Calculated properties

compound, space group, method, result
Ag₂In₃Sr, "P6/mmm, No. 191", r2SCAN meta-GGA, crystallographic density D_x 7.30 g/cc; energy relative to the most stable decomposition products 33 meV/atom; cohesive energy E_c 2.77 eV per atom; density of states at the Fermi level 0.30 per eV per atom
Cl₃CsOsRe₂Se₄, "Cc, No. 9", r2SCAN+rVV10, crystallographic density D_x 6.27 g/cc; energy relative to the most stable decomposition products -6 meV/atom; cohesive energy E_c 4.59 eV per atom
Be₇PtS₁₆Zn₈, "P1, No. 1", r2SCAN meta-GGA, crystallographic density D_x 3.87 g/cc; energy relative to the most stable decomposition products 112 meV/atom; cohesive energy E_c 3.79 eV per atom
Bi₂S₅Te, "Cmcm, No. 63", r2SCAN+rVV10, crystallographic density D_x 4.81 g/cc; energy relative to the most stable decomposition products 122 meV/atom; cohesive energy E_c 3.03 eV per atom